Within LAK + Boltzmann transport with a constant mean free path, SrSn3 (R-3m) (r2SCAN structure) (remark: the same calculation in r2SCAN missed its lab check) is found to have a low-field ordinary Hall constant at 295 K for a field applied along the a direction (positive if hole-like) of 8.62 ×10⁻¹⁰ m³/C, a low-field ordinary Hall coeff. (295 K, B ∥ c, n-type negative) of 5.08 ×10⁻¹⁰ m³/C and an ordinary Hall coefficient R_0 in the weak-field limit at 295 K, averaged over directions (negative for electron-like carriers) of 7.44 ×10⁻¹⁰ m³/C.
Within r2SCAN+SOC + Boltzmann transport with a constant relaxation time, LuRu2Si2 (I4/mmm) (r2SCAN structure) (remark: the same calculation in r2SCAN missed its lab check on Hall coefficients for a constant mean free path) is found to have a low-field ordinary Hall constant at 295 K for a field applied along the a direction (positive if hole-like) of 2.11 ×10⁻¹⁰ m³/C, a low-field ordinary Hall coeff. (295 K, B ∥ c, n-type negative) of 0.737 ×10⁻¹⁰ m³/C and an ordinary Hall coefficient R_0 in the weak-field limit at 295 K, averaged over directions (negative for electron-like carriers) of 1.65 ×10⁻¹⁰ m³/C.
Co6Ge6Mg (P6/mmm) (r2SCAN structure) was studied in r2SCAN+SOC + Boltzmann transport with a constant relaxation time (remark: the same calculation in r2SCAN missed its lab check on Hall coefficients for a constant mean free path; so anisotropic that a polycrystal's value can lie far from the mean), where its low-field ordinary Hall constant at 295 K for a field applied along the a direction (positive if hole-like) equals 1.73 ×10⁻¹⁰ m³/C, its low-field ordinary Hall coeff. (295 K, B ∥ c, n-type negative) equals -11.7 ×10⁻¹⁰ m³/C and its ordinary Hall coefficient R_0 in the weak-field limit at 295 K, averaged over directions (negative for electron-like carriers) equals -2.76 ×10⁻¹⁰ m³/C.
ZrNi4P2 (P42/mnm) (r2SCAN structure) was studied in r2SCAN+SOC + Boltzmann transport with a constant relaxation time (remark: the same calculation in r2SCAN missed its lab check on Hall coefficients for a constant mean free path), where its low-field ordinary Hall constant at 295 K for a field applied along the a direction (positive if hole-like) equals 1.16 ×10⁻¹⁰ m³/C, its low-field ordinary Hall coeff. (295 K, B ∥ c, n-type negative) equals 2.64 ×10⁻¹⁰ m³/C and its ordinary Hall coefficient R_0 in the weak-field limit at 295 K, averaged over directions (negative for electron-like carriers) equals 1.65 ×10⁻¹⁰ m³/C.
Cd2Ga2Sr (I4/mmm) (r2SCAN structure) was studied in r2SCAN + Boltzmann transport with a constant mean free path (remark: this method missed its lab check), where its low-field ordinary Hall constant at 295 K for a field applied along the a direction (positive if hole-like) equals 2.25 ×10⁻¹⁰ m³/C, its low-field ordinary Hall coeff. (295 K, B ∥ c, n-type negative) equals 1.02 ×10⁻¹⁰ m³/C and its ordinary Hall coefficient R_0 in the weak-field limit at 295 K, averaged over directions (negative for electron-like carriers) equals 1.84 ×10⁻¹⁰ m³/C.
Within PBEsol + Boltzmann transport with a constant mean free path, Al2BaGe2 (I4/mmm) (r2SCAN structure) (remark: the same calculation in r2SCAN missed its lab check) is found to have a low-field ordinary Hall constant at 295 K for a field applied along the a direction (positive if hole-like) of 8.05 ×10⁻¹⁰ m³/C, a low-field ordinary Hall coeff. (295 K, B ∥ c, n-type negative) of 5.51 ×10⁻¹⁰ m³/C and an ordinary Hall coefficient R_0 in the weak-field limit at 295 K, averaged over directions (negative for electron-like carriers) of 7.21 ×10⁻¹⁰ m³/C.
PdTe2 (P-3m1) was studied in RPBE + Boltzmann transport with electron-phonon scattering (remark: the same calculation in r2SCAN missed its lab check on Hall coefficients for a constant mean free path; without dispersion, so weakly bound layers or chains may lie too far apart), where its low-field ordinary Hall constant at 295 K for a field applied along the a direction (positive if hole-like) equals -2.10 ×10⁻¹⁰ m³/C, its low-field ordinary Hall coeff. (295 K, B ∥ c, n-type negative) equals -3.30 ×10⁻¹⁰ m³/C, its ordinary Hall coefficient R_0 in the weak-field limit at 295 K, averaged over directions (negative for electron-like carriers) equals -2.50 ×10⁻¹⁰ m³/C and its 295 K Hall mobility calculated from directional means (phonon scattering only) equals 9.6 cm² V⁻¹ s⁻¹.
L12 Pt3Y was studied in PBEsol + Boltzmann transport with electron-phonon scattering (remark: the same calculation in r2SCAN missed its lab check on Hall coefficients for a constant mean free path), where its ordinary R_H (295 K, B → 0) equals 2.81 ×10⁻¹⁰ m³/C and its μ_Hall (T = 295 K, e-ph scattering only) equals 20 cm² V⁻¹ s⁻¹.
Within r2SCAN + Boltzmann transport with a constant relaxation time, Cu4NaS4 (P-3m1) (r2SCAN structure) (remark: this method missed its lab check on Hall coefficients for a constant mean free path; so anisotropic that a polycrystal's value can lie far from the mean; numerically unsure, as it hardly conducts in one direction) is found to have a low-field ordinary Hall constant at 295 K for a field applied along the a direction (positive if hole-like) of 10.5 ×10⁻¹⁰ m³/C, a low-field ordinary Hall coeff. (295 K, B ∥ c, n-type negative) of 10.6 ×10⁻¹⁰ m³/C and an ordinary Hall coefficient R_0 in the weak-field limit at 295 K, averaged over directions (negative for electron-like carriers) of 10.5 ×10⁻¹⁰ m³/C.
Within PBEsol + Boltzmann transport with a constant relaxation time, BaGe2Li2Mg2 (R-3m) (r2SCAN structure) (remark: the same calculation in r2SCAN missed its lab check on Hall coefficients for a constant mean free path) is found to have a low-field ordinary Hall constant at 295 K for a field applied along the a direction (positive if hole-like) of -27.9 ×10⁻¹⁰ m³/C, a low-field ordinary Hall coeff. (295 K, B ∥ c, n-type negative) of 34.8 ×10⁻¹⁰ m³/C and an ordinary Hall coefficient R_0 in the weak-field limit at 295 K, averaged over directions (negative for electron-like carriers) of -7.00 ×10⁻¹⁰ m³/C.
AsLaRh (I4_1md) (r2SCAN structure) was studied in HSE06 + Boltzmann transport with a constant mean free path (remark: the same calculation in r2SCAN missed its lab check; a component's sign depends on the scattering that is assumed), where its low-field ordinary Hall constant at 295 K for a field applied along the a direction (positive if hole-like) equals 4.61 ×10⁻¹⁰ m³/C, its low-field ordinary Hall coeff. (295 K, B ∥ c, n-type negative) equals 0.386 ×10⁻¹⁰ m³/C and its ordinary Hall coefficient R_0 in the weak-field limit at 295 K, averaged over directions (negative for electron-like carriers) equals 3.20 ×10⁻¹⁰ m³/C.
Within PBEsol + Boltzmann transport with a constant mean free path, V3CP (Cmcm) (r2SCAN structure, axes a < c < b) (remark: the same calculation in r2SCAN missed its lab check; so anisotropic that a polycrystal's value can lie far from the mean) is found to have a low-field ordinary Hall constant at 295 K for a field applied along the a direction (positive if hole-like) of -3.31 ×10⁻¹⁰ m³/C, an ordinary low-field Hall coefficient R_H for B ∥ b at 295 K (negative for electrons) of -0.944 ×10⁻¹⁰ m³/C, a low-field ordinary Hall coeff. (295 K, B ∥ c, n-type negative) of -0.879 ×10⁻¹⁰ m³/C and an ordinary Hall coefficient R_0 in the weak-field limit at 295 K, averaged over directions (negative for electron-like carriers) of -1.71 ×10⁻¹⁰ m³/C.
Within PBEsol + Boltzmann transport with a constant mean free path, InMo6S8 (R-3) (r2SCAN structure) (remark: the same calculation in r2SCAN missed its lab check; the mean Hall coefficient's sign depends on the scattering that is assumed) is found to have a low-field ordinary Hall constant at 295 K for a field applied along the a direction (positive if hole-like) of -0.227 ×10⁻¹⁰ m³/C, a low-field ordinary Hall coeff. (295 K, B ∥ c, n-type negative) of 6.63 ×10⁻¹⁰ m³/C and an ordinary Hall coefficient R_0 in the weak-field limit at 295 K, averaged over directions (negative for electron-like carriers) of 2.06 ×10⁻¹⁰ m³/C.
Within LAK + Boltzmann transport with a constant mean free path, LiPt3B (P-62m) (r2SCAN structure) (remark: the same calculation in r2SCAN missed its lab check; so anisotropic that a polycrystal's value can lie far from the mean) is found to have a low-field ordinary Hall constant at 295 K for a field applied along the a direction (positive if hole-like) of 0.819 ×10⁻¹⁰ m³/C, a low-field ordinary Hall coeff. (295 K, B ∥ c, n-type negative) of -3.93 ×10⁻¹⁰ m³/C and an ordinary Hall coefficient R_0 in the weak-field limit at 295 K, averaged over directions (negative for electron-like carriers) of -0.764 ×10⁻¹⁰ m³/C.
Within r2SCAN + Boltzmann transport with a constant relaxation time, Pt2Ta (Cmcm) (r2SCAN structure, axes c < b < a) (remark: this method missed its lab check on Hall coefficients for a constant mean free path) is found to have a low-field ordinary Hall constant at 295 K for a field applied along the a direction (positive if hole-like) of 2.74 ×10⁻¹⁰ m³/C, an ordinary low-field Hall coefficient R_H for B ∥ b at 295 K (negative for electrons) of 1.35 ×10⁻¹⁰ m³/C, a low-field ordinary Hall coeff. (295 K, B ∥ c, n-type negative) of 2.79 ×10⁻¹⁰ m³/C and an ordinary Hall coefficient R_0 in the weak-field limit at 295 K, averaged over directions (negative for electron-like carriers) of 2.29 ×10⁻¹⁰ m³/C.
HfPdGa (P-62c) (r2SCAN structure) was studied in HSE06 + Boltzmann transport with a constant mean free path (remark: the same calculation in r2SCAN missed its lab check; so anisotropic that a polycrystal's value can lie far from the mean), where its low-field ordinary Hall constant at 295 K for a field applied along the a direction (positive if hole-like) equals -2.92 ×10⁻¹⁰ m³/C, its low-field ordinary Hall coeff. (295 K, B ∥ c, n-type negative) equals -39.0 ×10⁻¹⁰ m³/C and its ordinary Hall coefficient R_0 in the weak-field limit at 295 K, averaged over directions (negative for electron-like carriers) equals -14.9 ×10⁻¹⁰ m³/C.
Within HSE06 + Boltzmann transport with a constant mean free path, Ni2S6Ta9 (P-62m) (r2SCAN structure) (remark: the same calculation in r2SCAN missed its lab check; so anisotropic that a polycrystal's value can lie far from the mean) is found to have a low-field ordinary Hall constant at 295 K for a field applied along the a direction (positive if hole-like) of -9.15 ×10⁻¹⁰ m³/C, a low-field ordinary Hall coeff. (295 K, B ∥ c, n-type negative) of 54.9 ×10⁻¹⁰ m³/C and an ordinary Hall coefficient R_0 in the weak-field limit at 295 K, averaged over directions (negative for electron-like carriers) of 12.2 ×10⁻¹⁰ m³/C.
Cu4InSc (F-43m) (r2SCAN structure) was studied in r2SCAN+SOC + Boltzmann transport with a constant relaxation time (remark: the same calculation in r2SCAN missed its lab check on Hall coefficients for a constant mean free path; the mean Hall coefficient's sign depends on the scattering that is assumed), where its ordinary R_H (295 K, B → 0) equals -135 ×10⁻¹⁰ m³/C.
Within r2SCAN+SOC + Boltzmann transport with a constant relaxation time, rock-salt LaSe (Fm-3m) (r2SCAN structure) (remark: the same calculation in r2SCAN missed its lab check on Hall coefficients for a constant mean free path; without dispersion, so weakly bound layers or chains may lie too far apart) is found to have an ordinary R_H (295 K, B → 0) of -3.15 ×10⁻¹⁰ m³/C.
Within HSE06 + Boltzmann transport with a constant relaxation time, B3C4Lu4 (P-1) (r2SCAN structure, axes a < b < c) (remark: the same calculation in r2SCAN missed its lab check on Hall coefficients for a constant mean free path; the mean Hall coefficient's sign depends on the scattering that is assumed; so anisotropic that a polycrystal's value can lie far from the mean) is found to have an ordinary Hall coefficient R_0 in the weak-field limit at 295 K, averaged over directions (negative for electron-like carriers) of -1.17 ×10⁻¹⁰ m³/C.
Within PBEsol + Boltzmann transport with a constant relaxation time, PdSb3Zr2 (P-4m2) (r2SCAN structure) (remark: the same calculation in r2SCAN missed its lab check on Hall coefficients for a constant mean free path; a component's sign depends on the scattering that is assumed; so anisotropic that a polycrystal's value can lie far from the mean) is found to have a low-field ordinary Hall constant at 295 K for a field applied along the a direction (positive if hole-like) of 7.29 ×10⁻¹⁰ m³/C, a low-field ordinary Hall coeff. (295 K, B ∥ c, n-type negative) of -0.845 ×10⁻¹⁰ m³/C and an ordinary Hall coefficient R_0 in the weak-field limit at 295 K, averaged over directions (negative for electron-like carriers) of 4.58 ×10⁻¹⁰ m³/C.
Within r2SCAN + Boltzmann transport with a constant relaxation time, K (Cmcm) (r2SCAN structure, axes a < b < c) (remark: this method missed its lab check on Hall coefficients for a constant mean free path; in the main functional it relaxed into a higher symmetry) is found to have a low-field ordinary Hall constant at 295 K for a field applied along the a direction (positive if hole-like) of -4.89 ×10⁻¹⁰ m³/C, an ordinary low-field Hall coefficient R_H for B ∥ b at 295 K (negative for electrons) of -4.87 ×10⁻¹⁰ m³/C, a low-field ordinary Hall coeff. (295 K, B ∥ c, n-type negative) of -4.79 ×10⁻¹⁰ m³/C and an ordinary Hall coefficient R_0 in the weak-field limit at 295 K, averaged over directions (negative for electron-like carriers) of -4.85 ×10⁻¹⁰ m³/C.
YVB4 (Pbam) (r2SCAN structure, axes c < a < b) was studied in r2SCAN+SOC + Boltzmann transport with a constant mean free path (remark: the same calculation in r2SCAN missed its lab check; so anisotropic that a polycrystal's value can lie far from the mean), where its low-field ordinary Hall constant at 295 K for a field applied along the a direction (positive if hole-like) equals -27.5 ×10⁻¹⁰ m³/C, its ordinary low-field Hall coefficient R_H for B ∥ b at 295 K (negative for electrons) equals -20.7 ×10⁻¹⁰ m³/C, its low-field ordinary Hall coeff. (295 K, B ∥ c, n-type negative) equals 19.9 ×10⁻¹⁰ m³/C and its ordinary Hall coefficient R_0 in the weak-field limit at 295 K, averaged over directions (negative for electron-like carriers) equals -9.46 ×10⁻¹⁰ m³/C.
Within r2SCAN+SOC + Boltzmann transport with a constant mean free path, Pt2Al3 (P-3m1) (r2SCAN structure) (remark: the same calculation in r2SCAN missed its lab check) is found to have a low-field ordinary Hall constant at 295 K for a field applied along the a direction (positive if hole-like) of 4.14 ×10⁻¹⁰ m³/C, a low-field ordinary Hall coeff. (295 K, B ∥ c, n-type negative) of 4.98 ×10⁻¹⁰ m³/C and an ordinary Hall coefficient R_0 in the weak-field limit at 295 K, averaged over directions (negative for electron-like carriers) of 4.42 ×10⁻¹⁰ m³/C.